DFT results

1. Hf2KS4 (#10): r2SCAN+rVV10 formation energy -1.8 eV per atom
2. AgLaOTe (#129): PBE formation energy -1.9 eV per atom
3. Mg2Ti4C3O3 (P-3m1): r²SCAN formation energy -2.0 eV per atom
4. AcGaH (#63): r²SCAN formation energy -0.7 eV per atom
5. O4RhW (#65): r2SCAN+U formation energy -1.7 eV per atom
6. RbPN2 (I-42d): r2SCAN+rVV10 formation energy -0.7 eV per atom
7. CaNiOsSi2 (I-4m2): r2SCAN+rVV10 formation energy -0.6 eV per atom
8. Nb3Re (Immm): r²SCAN formation energy -0.2 eV per atom
9. Cu2ZrCl6 (P-1): r2SCAN+D4 formation energy -1.5 eV per atom
10. BaRuRhB2 (I-4m2): r²SCAN formation energy -0.5 eV per atom
11. Bi2SnTe4 (R-3m): r2SCAN+rVV10 formation energy -0.3 eV per atom; vs experiment: formation enthalpy = -170.5 kJ/mol (298 K, EMF)
12. Rb6Cd8O11 (P21/c): r²SCAN formation energy -1.2 eV per atom
13. AgF6Rb2Sc (#225): r2SCAN+rVV10 formation energy -3.2 eV per atom
14. Hf5NiSb3 (#193): r2SCAN+rVV10 formation energy -0.6 eV per atom
15. Br2Cl2S (#59): r2SCAN+rVV10 formation energy -0.2 eV per atom
16. CaNi2P4 (#139): r²SCAN formation energy -0.7 eV per atom
17. LiPb2 (#141): r²SCAN formation energy -0.2 eV per atom
18. Al2Ga2Sr (#139): r2SCAN+rVV10 formation energy -0.4 eV per atom
19. B3C3La (#38): r²SCAN formation energy -0.2 eV per atom
20. SeY2 (#164): r²SCAN formation energy -1.3 eV per atom
21. AsBiCa4I2 (#166): r2SCAN+rVV10 formation energy -1.5 eV per atom
22. BrF2GeK (#63): r2SCAN+rVV10 formation energy -2.1 eV per atom
23. CrF6Li2 (#136): r2SCAN+U formation energy -2.9 eV per atom
24. AlAsBe2Se2 (#31): r2SCAN+rVV10 formation energy -0.8 eV per atom